Simulation summary

- gas-phase dissociative electron attachment e⁻ + InMe2(Me-amd) → InMe2 + Me-amd⁻, Me-amd: N,N'-dimethylacetamidinato: B2GP-PLYP-D3(BJ)//ωB97X-D3(BJ) (remark: not checked against measurements) thermochemical threshold energy at 0 K 2.01 eV